DFT results

r2SCAN meta-GGA run on H at the Cu(111)/N-terminated wurtzite AlN(000-1) coincidence interface, one solute atom per 0.72 nm², matched at 13:9 surface cells, rotated by 13.9°, AlN strained by -2.2% and -2.2% (remark: not checked against measurements; an idealized interface, with no sites tried inside the AlN; the cell's two interfaces act on each other across the thin layer; the fracture surfaces are metastable; the conductor would break within itself first; includes a transfer of charge that parted faces wouldn't have) finished: E_seg,FS (interstitial site in bulk Cu, solute on the AlN fracture surface, negative if favourable) = -3.00 eV